Computed values

* bare (110)-oriented molybdenum surface, surface Mo atom (bonded to H and 10 Mo, and to Si of the adsorbate; level with the adsorbate-free surface's top heavy atom; one of 2 alike) beside reacted SiH2(NEt2)2 (split into C8H21N2Si (on Mo) and H (on Mo)), coverage 0.65 per nm²: r²SCAN on r²SCAN+rVV10 geometries (remark: other products may be lower) ground-state QTAIM charge of Mo 0.13 e, net Bader charge of the core-ionized molybdenum atom, core-hole charge included -0.36 e, spread of the Mo 3d5/2 initial-state shifts across like atoms (highest minus lowest) 0.11 eV
* 2H-MoS2 (P6_3/mmc), defect pair of F substituting for S and O substituting for S, 2H polytype, at the measured lattice, charge -1: r²SCAN Mo Bader charge (one atom, 3.7 Å from the defect center) 1.25 e, mean Bader charge on 2 S atoms at 3.8 Å from the defect centre -0.65 e, mean Bader charge on 2 Mo atoms at 5.0 Å from the defect centre 1.24 e